Simulation summary

Within r²SCAN, tetragonal Cu2ZnTiS4 (space group I-42m, no. 121) is found to have a formation energy per atom of -0.92 eV/atom.
Within GGA-PBE, tetragonal TaMo2 (space group I4/mmm, no. 139) is found to have a formation energy per atom of -0.17 eV/atom.